Computed values

clean Ru(0001) surface, dimethylbis(methylcyclopentadienyl)hafnium adsorbed, cell footprint 1.57 nm² | optB88-vdW//r2SCAN+rVV10 (remark: not checked against measurements; the adsorbed molecule has a nearly broken bond) | E_ads of the molecule (negative = bound) -2.10 eV
clean Cu(111) surface, reaction Ru(EtCp)2 → C14H17Ru* + H* (by C-H scission; Ru(EtCp)2 = bis(ethylcyclopentadienyl)ruthenium) at a full inhibitor layer of thiophene (bound by thiophene → C4H3S* + ½ H2; 4.7 per nm²), cell footprint 1.48 nm² | r2SCAN+rVV10 (remark: an unconfirmed saddle; the inhibitors move aside, over an unknown barrier) | C–H distance between the reacting atoms in the transition state 1.87 angstrom | H–Cu distance between the reacting atoms in the transition state 1.61 angstrom | C–Cu distance between the reacting atoms in the transition state 2.22 angstrom
amorphous HfO2 slab terminated by 6.7 F per nm², reaction Hf(MeCp)2Me(OMe) → Hf(MeCp)2(OMe)* + Me* (Hf(MeCp)2Me(OMe) = methoxo(methyl)bis(methylcyclopentadienyl)hafnium), supercell area 1.19 nm², p_gas = 10 Pa | transition-state theory on HSE06-D3(BJ)//r2SCAN+rVV10 (remark: r2SCAN+rVV10 missed its lab check on sticking probabilities; a lower path may exist; crowded by its periodic images; one patch of a glass that a learned potential made; the slab has a lower form) | log10 of the rate constant from the adsorbed state in s⁻¹ at 250 °C 5.0
TiN(100) (clean surface), reaction [C4H9S]* + GaCl3 → Cl* + [C4H9S]GaCl2 at a full inhibitor layer of butanethiol (bound by BuSH → C4H9S* + ½ H2; 5.6 per nm²), less one molecule per cell,, supercell area 1.78 nm², p_gas = 10 Pa | transition-state theory on optB88-vdW//r2SCAN+rVV10 (remark: not checked against measurements; from a constrained structure, not a true saddle; in the adsorbed product the ligand only bridges to the surface; the reference layer relaxed to a lower form; the top may be a constrained point on the way into the layer; with estimated vibrations) | log₁₀ of the net reaction rate per surface site (s⁻¹) at 150 °C, side reactions ignored -0.9 | log₁₀ of the net reaction rate per surface site (s⁻¹) at 250 °C, side reactions ignored -0.8 | log₁₀ of the net reaction rate per surface site (s⁻¹) at 350 °C, side reactions ignored -0.7
W(110) + (2×1)-O(3-fold hollow) at θ = 1/2, bis(ethylcyclopentadienyl)ruthenium adsorbed on a full inhibitor layer of aniline (bound by aniline → C6H6N* + ½ H2; 3.5 per nm²), cell footprint 1.70 nm² | transition-state theory on optB88-vdW//r2SCAN+rVV10 (remark: not checked against measurements; with estimated vibrations) | decadic logarithm of the molecular desorption rate constant in s⁻¹ at 150 °C 11.7 | decadic logarithm of the molecular desorption rate constant in s⁻¹ at 250 °C 13.0
amorphous SiO2 with 4.1 OH per 100 Å² of surface, reaction O-H* + CoCp(CO)2 → O-Co(CO)2* + CpH (CoCp(CO)2 = dicarbonyl(cyclopentadienyl)cobalt) at a full inhibitor layer of acetic acid (bound by AcOH + OH* → C2H3O2* + H2O; 3.4 per nm²), supercell area 1.45 nm², p_gas = 10 Pa | transition-state theory on r2SCAN+rVV10 (remark: not checked against measurements; from a constrained structure, not a true saddle; one patch of a glass that a learned potential made; the slab has a lower form; with estimated vibrations) | log10 of the forward prefactor in s⁻¹ at 250 °C, with the adsorbed state as the initial state 12.8 | log10 of the rate constant from the adsorbed state in s⁻¹ at 250 °C -14.6
clean Co(0001) surface, reaction Ru(tmm)(CO)3 → C7H5O3Ru* + H* (by C-H scission; Ru(tmm)(CO)3 = tricarbonyl(trimethylenemethane)ruthenium) at a full inhibitor layer of butanal (bound by butanal → C4H7O* + ½ H2; 6.1 per nm²), less one molecule per cell,, cell footprint 1.47 nm² | rev-vdW-DF2//r2SCAN+rVV10 (remark: not checked against measurements; the inhibitors move aside, over an unknown barrier; the reference layer relaxed to a lower form) | reaction energy from the separated reactants to the adsorbed products 1.18 eV
amorphous Al2O3 with 7.2 OH per 100 Å² of surface, reaction C11H19O2* + H2 → Hthd + H* at a full inhibitor layer of 2,2,6,6-tetramethyl-3,5-heptanedione (enol) (bound by Hthd + OH* → C11H19O2* + H2O; 1.8 per nm²), cell footprint 1.11 nm² | HSE06-D3(BJ)//r2SCAN+rVV10 (remark: r2SCAN+rVV10 missed its lab check on layers' densities and losses; a higher saddle may lie on the way; crowded by its periodic images; one patch of a glass that a learned potential made; the slab has a lower form) | surface reaction barrier starting from the adsorbed state 1.94 eV | transition-state energy relative to the separated reactants 1.83 eV
Si0.5Ge0.5(100)-(2×1) with the dangling bond of each dimer atom saturated by one H, reaction Si-H* + HfCp(NMe2)3 → Si-NMe2* + HfH(C5H5)(NMe2)2 (HfCp(NMe2)3 = (cyclopentadienyl)tris(dimethylamido)hafnium), cell footprint 1.22 nm² | HSE06-D3(BJ)//r2SCAN+rVV10 (remark: r2SCAN+rVV10 missed its lab check on barriers; one random arrangement of the alloy) | surface reaction barrier starting from the adsorbed state 0.93 eV | transition-state energy relative to the separated reactants 0.10 eV